Simulation summary

HfMn2 (P63/mmc) by r2SCAN meta-GGA → bulk/shear modulus ratio 1.01, longitudinal elastic wave velocity (vl) 4.43 km s⁻¹, transverse sound velocity 2.89 km s⁻¹, average speed of sound 3.17 km s⁻¹, Debye characteristic temperature 376 K, κ_min 0.90 W m-1 K-1
Ag2Na2Sb2Sr (R-3m, no. 166) by r²SCAN+rVV10 → me* 0.33 mₑ